Calculated properties

LaAl2 in P6/mmm | PBEsol | volume: 23.5 Å³/atom
InTe, sheet, -1% biaxial strain in its plane | PBE | ionisation energy: 5.46 eV
Mo$_{6}$PbSe$_{4}$S$_{4}$ in P$\bar{1}$, No. 2, +0.5% biaxial strain in the (001) plane | GFN1-xTB (tight binding) | strain-induced change in total energy: 0.207 meV/atom | avg. in-plane stress (+ = tension): 0.439 GPa
LaRh3 in R-3m, at 12 GPa | r2SCAN | density of electronic states g(E) within roughly 0.4 eV on either side of the Fermi level: 0.813 states/eV per atom
SiCO$_{4}$ in P2$_{1}$, No. 4 | PBE+D3 | volume: 10.0 Å³/atom
cerium monoxide in R3m, No. 160, at 6 GPa | MACE-MPA-0 (machine-learned potential) (remark: not the ground state; doubtful) | volume: 18.4 Å³/atom
Sn$_{2}$GeGa in Cm, No. 8 | PBE (remark: doubtful: it includes the strain energy of another functional's geometry) | E$_{form}$: 0.11 eV per atom
Hf2TiRuN4 in Pmmm | PBE | maximum distance from Hf to its first-shell neighbors: 2.233 Å